We ran r²SCAN on gold-197 Mössbauer spectra of SrYAu2 in No. 123 and found that its quadrupolar splitting for Au is -0.53 mm/s, its EFG Vzz (Au) is -5.02 ×10²¹ V/m² and its asymmetry parameter of the electric field gradient at Au is 0.00.

When free holes in 33R-SiC in No. 160 is calculated with HSE06 + spin-orbit coupling, the maximum S²σ/τ at 600 K is 30 ×10¹⁰ W/(m K² s).

We ran r²SCAN on gold-197 Mössbauer spectra of Zr3Au2Ga4 in No. 12 and found that its quadrupolar splitting for Au is 1.44 mm/s, its EFG Vzz (Au) is 13.6 ×10²¹ V/m² and its asymmetry parameter of the electric field gradient at Au is 0.04.

We ran r²SCAN + spin-orbit coupling on Fe3C in No. 182 and found that its orbital moment μL of Fe for spins parallel to the c axis is 0.065 μB, its orbital moment μL of C for spins parallel to the c axis is -0.002 μB, its mL(Fe) with spins along the a direction is 0.059 μB and its mL(C) with spins along the a direction is -0.002 μB.

We ran HSE06 + spin-orbit coupling on free holes in Ga2S3 in No. 166 and found that its maximum S²σ/τ at 300 K is 32 ×10¹⁰ W/(m K² s), its maximum S²σ/τ at 600 K is 86 ×10¹⁰ W/(m K² s) and its maximum S²σ/τ at 900 K is 130 ×10¹⁰ W/(m K² s).

When Hf2PtAl2 in No. 127 is calculated with r²SCAN, the asymmetry parameter of the electric field gradient at Hf is 0.12, the EFG Vzz (Pt) is -5.36 ×10²¹ V/m² and the asymmetry parameter of the electric field gradient at Pt is 0.00.

We ran r²SCAN+rVV10 on iridium-193 Mössbauer spectra of KTl2IrBr8 in No. 10 and found that its quadrupolar splitting for Ir is 1.29 mm/s, its EFG Vzz (Ir) is 8.37 ×10²¹ V/m² and its asymmetry parameter of the electric field gradient at Ir is 0.10.

We ran r²SCAN on Ba4CaAg in P4/mmm and found that its cohesive energy of the solid is 2.27 eV atom⁻¹, its Fermi-level density of states is 0.55 per eV per atom, its bare electronic specific heat coefficient γ is 7.86 mJ/(mol K²) and its density is 3.79 g/cm³.

When NbRhIrIn in No. 119 is calculated with r²SCAN, the EFG Vzz (Ir) is -6.13 ×10²¹ V/m², the asymmetry parameter of the electric field gradient at Ir is 0.00, the size of the Ir NMR quadrupolar coupling CQ is 121 MHz and the highest Ir NQR frequency is 60.4 MHz.

We ran r²SCAN + spin-orbit coupling on Rb2CuFeSe4 in No. 70 and found that its magnetocrystalline anisotropy constant is 0.86 MJ/m³ and its MCA energy is 1.2 meV per magnetic atom.

We ran r²SCAN + spin-orbit coupling on Ba4Bi3SbO12 in C2/m (remark: The undoped crystal's own electrons and holes change the coefficient by 10 μV/K or more up to 10¹⁸ per cm³ at 900 K, and the second set's often at heavier doping and lower temperature too. Those values hang on the gap, and on giving electrons and holes the same relaxation time. r2SCAN usually makes a gap too narrow. HSE06 gives these bands a gap of 1.33 eV) and found that its Seebeck coefficient at zero doping and T = 900 K is -3 μV/K.

When RuSbAs in Pmn21 is calculated with HSE06 + spin-orbit coupling, the intrinsic carrier concentration ni at T = 300 K is 1.7e+13 per cm³.